First-principles data

| Crystal | Symmetry | Case | Functional | Remark | Result |
|---|---|---|---|---|---|
| Si | - | interstitial iridium atom (Irᵢ), lowest-energy configuration for each charge state | HSE06 | the spin is unsure | change in formation energy at a hydrostatic volume change of -1.5% (charge +1, Fermi level at the valence band top) 128 meV; change in formation energy at a hydrostatic volume change of +1.5% (charge +1, Fermi level at the valence band top) -122 meV; change in formation energy at -2% biaxial strain in the (001) plane in the most favourable orientation (charge +1, Fermi level at the valence band top) 179 meV; change in formation energy at +2% biaxial strain in the (001) plane in the most favourable orientation (charge +1, Fermi level at the valence band top) -106 meV; change in formation energy at -1% strain under uniaxial stress along [110] in the most favourable orientation (charge +1, Fermi level at the valence band top) 59 meV; change in formation energy at +1% strain under uniaxial stress along [110] in the most favourable orientation (charge +1, Fermi level at the valence band top) -57 meV |
| SiO₂/4H-SiC(112̄0) interface with one nearby C atom replaced by Si | - | 0.3 Å into the 4H-SiC from interface 2, at a site bonded to 1 O + 3 Si | HSE06 | one site in one model; includes a wider rearrangement of the stack; its depth differs with its charge; this method missed its lab check | transition level above valence band of 4H-SiC (+2/+1) 1.16 eV; transition level below conduction band of 4H-SiC (+2/+1) 1.97 eV; transition level above valence band of amorphous SiO2 (+2/+1) 3.27 eV; transition level below conduction band of amorphous SiO2 (+2/+1) 4.20 eV |
| gas-phase dissociative ionization e⁻ + Zr(OMe)3 → Zr(OMe)2⁺ + OCH3 + 2 e⁻ | - | - | r²SCAN-D4//ωB97X-D3(BJ) | not checked against measurements | thermochemical threshold energy at 0 K 10.68 eV |
| Si nitride Si-N bond cleavage by F⁻ (Si(NH₂)₃-N(SiH₃)₂ cluster, water as solvent) | - | 3 extra explicit H2O, [etchant] = 1 M, associative pathway | ωB97M-V/SMD//B3LYP-D4 | this method missed its lab check; ωB97M-V's Si-N barriers are far below those from measured etch rates | gas-phase electronic part of the Gibbs energy barrier at 25 °C -55.1 kJ/mol; continuum solvation part of the Gibbs energy barrier at 25 °C 69.8 kJ/mol; zero-point part of the Gibbs energy barrier at 25 °C 11.5 kJ/mol; thermal enthalpy part of the Gibbs energy barrier at 25 °C -4.0 kJ/mol; entropic (-TΔS) part of the Gibbs energy barrier at 25 °C 63.7 kJ/mol |
| In-Ga-Zn oxide (amorphous, 3:1:2 metal atomic ratio) | - | O atom (bonded to 2 In and 2 Zn; 2.58 Å from the defect) at an O vacancy holding one H (charge +1; as H on metal; the missing O was bonded to 3 In and 1 Ga; nearest metals In at 2.0 Å, In at 2.2 Å, In at 2.3 Å, Ga at 2.8 Å and Zn at 3.2 Å) | r2SCAN | not checked against measurements; a learned potential made the glass; without the cell's charged background, about 0.2 eV higher per unit of positive charge; with the core hole its sign may differ | initial-state O 1s binding-energy shift (relative to its element's mean in the defect-free film) 0.47 eV; initial-state O 1s binding-energy shift (relative to the same atom without the defect) 0.14 eV |
| CoSi2 | Fm-3m | free-standing 0.31 nm thick (111) film, 3 atomic layers, both faces Si-terminated and cut 0.77 Å above the next Co layer, 300 K, current along [10-1] | RPBE on rescaled r²SCAN geometries | not checked against measurements | ballistic conductance per width 4.37 G₀/nm; ballistic conductance per cross-sectional area 1.09 ×10¹⁵ S/m²; ratio to the bulk's ballistic conductance per area 1.39; ratio to the bulk's conductivity (at the same constant relaxation time) 1.48 |
| clean Co(0001) | - | surface Co atom (bonded to 9 Co, and to 2 Si of the adsorbate; 0.1 Å above the adsorbate-free surface's top heavy atom) beside reacted Si2H6 (split into H4Si2 (on Co) and 2 × H (on Co)), adsorption density 1.19 nm⁻² | PBEsol ΔSCF on r²SCAN+rVV10 geometries | its lab check passed, but had no case like this; other products may be lower; about the mean of a spin-split line | core-level Co 2p3/2 binding-energy shift (relative to the substrate's own line) -0.01 eV |
| amorphous SiO₂ with OH (rearranged, 0.7 HCl adsorbed per nm²) | - | 1.45 nm² slab cell | r²SCAN+rVV10 | one patch of a glass that a learned potential made | highest occupied level of the slab's upper half (relative to vacuum) -8.32 eV; lowest unoccupied level of the slab's upper half (relative to vacuum) -1.89 eV |